Computed values

Within hybrid DFT (HSE06), interstitial oxygen near the interface between amorphous Hf0.5Zr0.5O2 and the underlying amorphous SiO2 (depth of 5.8 Å in amorphous Hf0.5Zr0.5O2 from interface 2, 2 O neighbor(s) in charge state +2, 1 Hf and 2 Zr neighbor(s) in charge state -2) (remark: one site in one model; a metastable level; the defect moves or rebonds away from this site; not converged with the cell's size; its depth differs with its charge; this method missed its lab check; includes rebonding) is found to have an E − EV of amorphous Hf0.5Zr0.5O2 for the vertical -1 → -2 transition of 3.09 eV, a Franck-Condon relaxation energy in charge state -2 after the vertical transition from -1 of 1.86 eV, an E − EV of amorphous Hf0.5Zr0.5O2 for the vertical -2 → -1 transition of 0.00 eV, a Franck-Condon relaxation energy in charge state -1 after the vertical transition from -2 of 1.23 eV and a configuration-coordinate difference ΔQ between the -1 and -2 charge states of 6.9 amu^½ Å.